{"formula": "zirconium diboride (ZrB₂)", "sg": "P6/mmm", "case": "diffusion of interstitial magnesium", "xc": "PBEsol on r2SCAN geometries", "remark": "not checked against measurements; may not be converged with the cell's size", "formation energy of the highest transition state for Mg migration, referenced to bulk Mg [eV]": 12.52}
{"formula": "titanium diboride (TiB₂)", "sg": "P6/mmm", "case": "diffusion of interstitial indium", "xc": "RPBE on r2SCAN geometries", "remark": "not checked against measurements; may not be converged with the cell's size", "formation energy of the highest transition state for In migration, referenced to bulk In [eV]": 16.82}